Simulation summary

Formula  Method  Ta-Cl distance to the leaving ligand in the reactant [Å]  Total Wiberg-Mayer bond order to the leaving ligand  Relaxed force constant of the bond that breaks [N/m]  Bader charge on the leaving ligand in the reactant [e]  Electronic dissociation energy to unrelaxed fragments [kJ/mol]
the gas-phase reaction TaCl4(NH2) → TaCl3(NH2) + Cl  PBE0-D3(BJ)  2.319  0.93  218  -0.57  459